1. RhIrO4 (Cmmm): r²SCAN states at the Fermi level per eV per atom of its element (Rh 4d) 0.53, states at the Fermi level per eV per atom of its element (Ir 5d) 0.90, states at the Fermi level per eV per atom of its element (O 2p) 0.30
2. CaMn2Bi2 (P21/m): r²SCAN energy above hull 33 meV/atom, cohesive energy 3.01 eV/atom, density 7.12 g/cm³, formation energy with spin-orbit coupling -0.360 eV/atom
3. LiAg2ZnCl6 (P1): r²SCAN plasma frequency 1.62 eV, rms Fermi velocity 2.73 ×10⁵ m/s, resistivity times mean free path 52.4 ×10⁻¹⁶ Ω m², lowest plasma frequency 0.25 eV, highest plasma frequency 2.07 eV, resistivity times mean free path along best axis 33.3 ×10⁻¹⁶ Ω m²
4. TiVCrMn (P4mm): r²SCAN bulk modulus 83 GPa